Relaxed structures from a DFT study of the (31-41) twin boundary in hcp Hf

They can include metastable forms and reference structures, such as a clean host or a free molecule. Learned potentials proposed many of the starting structures, and made any amorphous part.

One form of the boundary (Hf64), relaxed in r2SCAN:
64
Lattice="5.9747 0 0 0.0182 9.8529 0 0 0 24.5634" pbc="T T T"
Hf 3.627 1.044 0.119
Hf 4.045 6.489 0.691
Hf 5.359 3.639 0.786
Hf 5.757 9.019 1.363
Hf 1.098 6.185 1.586
Hf 1.46 1.868 2.198
Hf 2.724 8.875 2.332
Hf 3.204 4.281 2.87
Hf 4.567 1.365 3.138
Hf 4.919 7.151 3.581
Hf 0.154 4.278 4.002
Hf 2.077 6.499 4.564
Hf 0.807 9.33 4.813
Hf 2.39 2.34 4.953
Hf 3.84 9.414 5.719
Hf 5.546 1.99 5.912
Hf 5.555 6.917 6.332
Hf 3.831 4.487 6.525
Hf 2.399 7.266 7.291
Hf 0.798 4.404 7.431
Hf 2.068 1.573 7.68
Hf 0.163 9.204 8.242
Hf 4.91 2.225 8.663
Hf 4.576 6.291 9.106
Hf 3.213 9.208 9.374
Hf 2.715 3.948 9.912
Hf 1.469 6.794 10.046
Hf 1.089 1.259 10.658
Hf 5.747 4.092 10.881
Hf 5.368 8.565 11.458
Hf 4.036 1.562 11.553
Hf 3.637 5.97 12.125
Hf 2.366 8.809 12.401
Hf 1.948 3.364 12.972
Hf 0.634 6.214 13.067
Hf 0.236 0.834 13.645
Hf 4.895 3.668 13.868
Hf 4.533 7.985 14.479
Hf 3.269 0.978 14.614
Hf 2.789 5.572 15.151
Hf 1.426 8.488 15.42
Hf 1.074 2.702 15.863
Hf 5.839 5.575 16.284
Hf 3.915 3.354 16.846
Hf 5.186 0.523 17.094
Hf 3.603 7.513 17.235
Hf 2.153 0.439 18.001
Hf 0.447 7.863 18.194
Hf 0.438 2.936 18.614
Hf 2.162 5.366 18.807
Hf 3.594 2.587 19.573
Hf 5.195 5.449 19.713
Hf 3.925 8.28 19.961
Hf 5.83 0.648 20.523
Hf 1.083 7.628 20.944
Hf 1.417 3.562 21.387
Hf 2.78 0.645 21.656
Hf 3.278 5.904 22.194
Hf 4.524 3.059 22.328
Hf 4.904 8.594 22.94
Hf 0.245 5.761 23.162
Hf 0.625 1.288 23.74
Hf 1.957 8.291 23.835
Hf 2.356 3.883 24.407

One form of the boundary (Hf68), relaxed in r2SCAN:
68
Lattice="5.9747 0 0 0.0182 9.8529 0 0 0 26.1568" pbc="T T T"
Hf 0.1 5.131 0.307
Hf 1.378 2.251 0.48
Hf 1.838 7.642 1.09
Hf 3.133 4.765 1.25
Hf 3.507 0.42 1.843
Hf 4.803 7.439 2.018
Hf 5.26 2.968 2.654
Hf 0.516 0.14 2.754
Hf 0.918 5.55 3.246
Hf 2.345 2.707 3.549
Hf 2.613 8.257 4.118
Hf 3.85 5.393 4.251
Hf 4.42 0.709 4.985
Hf 5.699 7.617 5.103
Hf 0.197 3.725 5.431
Hf 1.407 0.835 5.882
Hf 3.392 3.051 6.49
Hf 1.941 5.804 6.819
Hf 3.387 8.438 6.907
Hf 0.348 8.515 7.75
Hf 4.89 5.71 7.757
Hf 0.106 2.861 8.094
Hf 4.174 0.763 8.825
Hf 2.875 3.727 9.167
Hf 2.568 7.502 9.502
Hf 1.212 0.675 9.768
Hf 0.652 5.356 10.436
Hf 5.404 8.202 10.526
Hf 5.105 2.689 11.081
Hf 3.681 5.498 11.391
Hf 3.309 0.083 11.925
Hf 2.063 2.927 11.982
Hf 1.61 7.413 12.624
Hf 0.312 0.397 12.817
Hf 5.893 4.722 13.386
Hf 4.615 7.602 13.558
Hf 4.155 2.211 14.169
Hf 2.86 5.087 14.329
Hf 2.486 9.433 14.921
Hf 1.19 2.414 15.096
Hf 0.733 6.885 15.733
Hf 5.477 9.713 15.832
Hf 5.075 4.303 16.325
Hf 3.648 7.146 16.627
Hf 3.38 1.596 17.196
Hf 2.143 4.46 17.33
Hf 1.573 9.144 18.064
Hf 0.294 2.236 18.182
Hf 5.796 6.128 18.509
Hf 4.586 9.018 18.961
Hf 2.6 6.802 19.568
Hf 4.052 4.049 19.898
Hf 2.606 1.415 19.985
Hf 5.645 1.338 20.828
Hf 1.103 4.143 20.835
Hf 5.887 6.992 21.172
Hf 1.819 9.09 21.903
Hf 3.118 6.126 22.245
Hf 3.425 2.351 22.58
Hf 4.781 9.178 22.847
Hf 5.341 4.497 23.514
Hf 0.589 1.651 23.605
Hf 0.888 7.164 24.16
Hf 2.312 4.355 24.469
Hf 2.684 9.77 25.004
Hf 3.93 6.926 25.06
Hf 4.383 2.44 25.703
Hf 5.681 9.456 25.895

One form of the boundary (Hf68), relaxed in r2SCAN:
68
Lattice="5.9747 0 0 0.0182 9.8529 0 0 0 26.3667" pbc="T T T"
Hf 4.235 4.986 0.356
Hf 5.588 2.169 0.546
Hf 0.027 7.453 1.023
Hf 1.331 4.631 1.242
Hf 1.665 0.296 1.866
Hf 2.988 7.327 2.085
Hf 3.383 2.757 2.563
Hf 4.755 9.793 2.752
Hf 5.155 5.504 3.24
Hf 0.37 2.707 3.722
Hf 2.256 5.113 4.236
Hf 0.853 7.897 4.242
Hf 2.507 0.772 4.693
Hf 3.91 7.821 5.266
Hf 5.521 0.508 5.703
Hf 4.012 3.103 5.936
Hf 5.804 5.49 6.042
Hf 1.144 2.891 7.074
Hf 2.692 5.664 7.324
Hf 0.68 8.066 7.342
Hf 3.005 0.266 7.42
Hf 3.658 3.14 8.949
Hf 0.027 5.192 8.871
Hf 5.67 0.737 8.968
Hf 4.141 7.817 9.218
Hf 2.808 0.563 10.25
Hf 1.034 8.029 10.355
Hf 2.542 5.435 10.588
Hf 0.913 2.894 11.025
Hf 5.504 5.698 11.598
Hf 3.832 2.97 12.05
Hf 5.234 0.186 12.055
Hf 3.366 7.634 12.57
Hf 2.159 0.578 13.052
Hf 1.758 4.867 13.539
Hf 0.405 7.684 13.729
Hf 5.966 2.4 14.206
Hf 4.662 5.222 14.426
Hf 4.327 9.557 15.049
Hf 3.005 2.526 15.269
Hf 2.61 7.095 15.746
Hf 1.238 0.06 15.935
Hf 0.838 4.348 16.423
Hf 5.623 7.146 16.905
Hf 5.14 1.956 17.425
Hf 3.737 4.74 17.42
Hf 3.486 9.081 17.877
Hf 2.083 2.032 18.45
Hf 0.472 9.344 18.887
Hf 1.981 6.75 19.119
Hf 0.188 4.363 19.225
Hf 4.849 6.962 20.257
Hf 5.313 1.787 20.525
Hf 3.301 4.189 20.507
Hf 2.988 9.587 20.604
Hf 5.966 4.661 22.054
Hf 2.335 6.713 22.133
Hf 0.323 9.115 22.151
Hf 1.852 2.036 22.401
Hf 3.185 9.29 23.433
Hf 4.959 1.823 23.539
Hf 3.45 4.418 23.772
Hf 5.08 6.958 24.209
Hf 0.489 4.155 24.782
Hf 2.161 6.883 25.233
Hf 0.759 9.667 25.239
Hf 2.627 2.219 25.753
Hf 3.834 9.275 26.235

The cleaved cell (Hf64, net moment 1.9 μB), relaxed in r2SCAN:
64
Lattice="5.9747 0 0 0.0182 9.8529 0 0 0 37.5634" pbc="T T F"
Hf 0.09 9.034 7.089
Hf 5.097 2.107 7.262
Hf 4.536 6.584 7.706
Hf 3.222 9.429 7.829
Hf 2.717 3.791 8.403
Hf 1.509 6.804 8.579
Hf 1.121 1.31 9.255
Hf 5.723 4.1 9.294
Hf 5.317 8.56 9.945
Hf 4.099 1.574 10.041
Hf 3.621 5.928 10.609
Hf 2.367 8.799 10.847
Hf 1.955 3.384 11.432
Hf 0.637 6.245 11.544
Hf 0.251 0.819 12.175
Hf 4.921 3.671 12.347
Hf 4.524 7.986 12.969
Hf 3.265 0.987 13.078
Hf 2.795 5.543 13.635
Hf 1.45 8.453 13.879
Hf 1.097 2.705 14.364
Hf 5.855 5.569 14.752
Hf 3.951 3.339 15.328
Hf 5.202 0.497 15.553
Hf 3.592 7.481 15.726
Hf 2.169 0.414 16.464
Hf 0.452 7.846 16.667
Hf 0.454 2.91 17.108
Hf 2.167 5.342 17.301
Hf 3.593 2.563 18.042
Hf 5.203 5.422 18.205
Hf 3.94 8.255 18.444
Hf 5.835 0.628 19.005
Hf 1.081 7.62 19.414
Hf 1.431 3.531 19.882
Hf 2.782 0.623 20.119
Hf 3.275 5.904 20.673
Hf 4.513 3.064 20.794
Hf 4.907 8.576 21.431
Hf 0.243 5.734 21.616
Hf 0.626 1.303 22.204
Hf 1.938 8.291 22.304
Hf 2.357 3.877 22.923
Hf 3.628 1.03 23.119
Hf 4.055 6.494 23.712
Hf 5.331 3.639 23.843
Hf 5.781 9.067 24.478
Hf 1.073 6.197 24.617
Hf 1.492 1.839 25.225
Hf 2.792 8.815 25.353
Hf 3.211 4.414 26
Hf 4.488 1.561 26.156
Hf 4.914 6.99 26.749
Hf 0.203 4.12 26.922
Hf 0.694 9.596 27.531
Hf 1.895 6.72 27.625
Hf 2.287 2.292 28.285
Hf 3.68 9.349 28.313
Hf 4.065 4.97 28.992
Hf 5.265 1.974 29.162
Hf 5.774 7.613 29.745
Hf 1.105 4.764 29.859
Hf 1.672 0.293 30.313
Hf 2.646 7.211 30.474

The cleaved cell (Hf64, net moment 0.4 μB), relaxed in r2SCAN:
64
Lattice="5.9747 0 0 0.0182 9.8529 0 0 0 37.5634" pbc="T T F"
Hf 5.418 6.889 6.779
Hf 3.774 4.605 7.308
Hf 2.378 7.372 7.554
Hf 1.894 1.633 8.075
Hf 0.742 4.652 8.202
Hf 0.235 9.117 8.838
Hf 4.897 2.122 8.938
Hf 4.507 6.44 9.566
Hf 3.206 9.271 9.696
Hf 2.789 3.874 10.297
Hf 1.507 6.742 10.422
Hf 1.091 1.294 11.017
Hf 5.804 4.129 11.211
Hf 5.37 8.566 11.844
Hf 4.078 1.569 11.931
Hf 3.643 5.946 12.544
Hf 2.379 8.811 12.731
Hf 1.959 3.356 13.348
Hf 0.646 6.216 13.458
Hf 0.258 0.814 14.042
Hf 4.924 3.644 14.232
Hf 4.531 7.982 14.872
Hf 3.29 0.972 14.984
Hf 2.803 5.537 15.548
Hf 1.457 8.448 15.773
Hf 1.097 2.694 16.257
Hf 5.86 5.554 16.654
Hf 3.959 3.323 17.226
Hf 5.216 0.496 17.457
Hf 3.606 7.477 17.622
Hf 2.177 0.4 18.362
Hf 0.469 7.827 18.554
Hf 0.46 2.901 19.01
Hf 2.186 5.327 19.202
Hf 3.597 2.551 19.941
Hf 5.225 5.423 20.106
Hf 3.968 8.249 20.338
Hf 5.851 0.627 20.91
Hf 1.106 7.621 21.307
Hf 1.448 3.522 21.791
Hf 2.794 0.611 22.016
Hf 3.299 5.898 22.579
Hf 4.522 3.055 22.691
Hf 4.933 8.57 23.332
Hf 0.267 5.741 23.522
Hf 0.637 1.29 24.105
Hf 1.968 8.282 24.215
Hf 2.37 3.884 24.833
Hf 3.634 1.02 25.019
Hf 4.087 6.495 25.633
Hf 5.36 3.64 25.719
Hf 5.813 9.056 26.352
Hf 1.1 6.221 26.546
Hf 1.498 1.816 27.141
Hf 2.798 8.8 27.266
Hf 3.197 4.345 27.867
Hf 4.498 1.514 27.997
Hf 4.906 7.049 28.626
Hf 0.226 4.191 28.725
Hf 0.751 9.578 29.361
Hf 1.904 6.56 29.488
Hf 2.369 2.446 30.01
Hf 3.784 9.532 30.255
Hf 5.409 1.962 30.784
